First-principles data

Task: estimate the rev-vdW-DF2 result for SiICH3 adsorbed on Sc/Si-terminated ScSi(010) (axes c < a < b) (remark: some starts fell apart, so it may be short-lived).
Answer: minimum adsorbate–surface C–Sc distance 2.55 Å, minimum adsorbate–surface H–Sc distance 2.26 Å, minimum adsorbate–surface I–Sc distance 2.92 Å, maximum C–H bond distance in the adsorbate 1.12 Å, d(C–Si) in the adsorbate 1.95 Å and d(Si–I) in the adsorbate 2.72 Å

Q: What does r2SCAN+rVV10 on r2SCAN geometries give for one impact of a neutral 50 eV Ar atom on Mo(110) + 0.5 ML O (3-fold hollow, 2×1) (normal incidence (θ = 0°), target point 0.1 Å from the highest Mo atom, passing 1.77 Å from O 1.1 Å above the top and 1.78 Å from O 1.1 Å above the top, slab held at 0 K, at F_max on the projectile) (remark: not checked against measurements; one trajectory, not a mean)?
A: The E_pot − E_pot(slab at rest, projectile at ∞) is 34.68 eV.

Q: What does r2SCAN+rVV10 give for a single Pt adatom on 3% biaxially tensile-strained Cu(111) (remark: not checked against measurements)?
A: The activation energy for adatom hopping along the easiest direction is 0.068 eV.

Task: estimate the r2SCAN with HSE06 band edges result for Ni replacing Ga in cubic ordered Ga0.75Al0.25P in No. 215 (chemically ordered alloy, growth conditions giving the lowest formation energy, Δμ(Ni) = -0.66 eV, Δμ(Ga) = -0.74 eV with respect to elemental Ni and Ga) (remark: not converged with the cell's size; not checked against measurements).
Answer: formation energy E_f of the defect with charge +1 for a Fermi level at the top of the valence band 1.92 eV

Q: What does HSE06 on r2SCAN geometries give for an O atom (neighbours Ga at 1.84 Å (which has 4 O), In at 2.18 Å (6 O), In at 2.20 Å (5 O); 2.19 Å from the defect) at an O vacancy (charge +2; the missing O was bonded to 2 In and 1 Ga; nearest metals In at 2.0 Å, In at 2.1 Å, Ga at 2.4 Å, In at 2.9 Å and Ga at 3.4 Å) in amorphous indium-gallium oxide (2:1 In:Ga) (remark: such values missed their lab check; a learned potential made the glass; includes a lasting rearrangement of the glass)?
A: The C_Q (e²qQ/h) of ¹⁷O is 5.37 MHz and the η (EFG) is 0.12.

Task: estimate the PBEsol on HSE06 geometries result for a F–O defect pair (F_O–O_N) in sinoite (disilicon dinitride oxide) (charge +1, spin 1/2, about C1 symmetry, nucleus: O with 2 Si at 1.60 to 1.64 Å, 3.51 Å from the atom with the most spin) (remark: this charge is never the stable one).
Answer: Fermi contact hyperfine coupling a_iso of ¹⁷O -3.15 MHz, electron–nuclear dipolar coupling constant T for ¹⁷O (A∥ = A_iso + 2T) -1.65 MHz, quadrupolar coupling constant χ of oxygen-17 -5.32 MHz and integrated spin magnetization in the atom's Voronoi volume 0.020 electrons

Q: What does r2SCAN with a full core hole give for an O atom (neighbours Ga at 1.88 Å (which has 5 O), In at 2.11 Å (6 O), In at 2.14 Å (6 O), In at 2.43 Å (6 O)) in amorphous indium-gallium oxide (1:2 In:Ga) (defect-free quenched configuration #4, spectral broadening 1 eV, measured ZnO peak used as the energy calibration standard) (remark: not checked against measurements; a learned potential made the glass)?
A: The σ_peak (O K-edge absorption, 1st of 4 peaks) is 1.26 Mb, the oxygen K-edge photoabsorption cross section at peak 2 of 4 is 0.80 Mb, the O K-edge absorption cross section at the 3rd of 4 peaks is 0.68 Mb and the O K-edge NEXAFS peak height (absolute cross section, 4th of 4 peaks) is 0.45 Mb.

Q: What does r2SCAN on r2SCAN+rVV10 geometries give for 2H-WS2:Sb (P63/mmc, 6.25% S-site substitution, [Sb] = 2.3×10²¹ cm⁻³) (layered bulk, periodic dopants (q = 0), undoped r2SCAN+rVV10 cell, w/o SOC) (remark: not checked against measurements; its carriers are neither clearly free nor bound)?
A: The dopant-induced VB edge shift (host-core reference) is 0.172 eV, the spectral weight retained by the valence band edge is 93 %, the VBM weight on Sb is 4.5 %, the minority-spin VBM minus majority-spin VBM is 0.035 eV, the conduction-band shift ΔE_c relative to the undoped crystal, aligned at the host cores is 0.012 eV and the retained spectral weight at the conduction band minimum (CBM) is 92 %.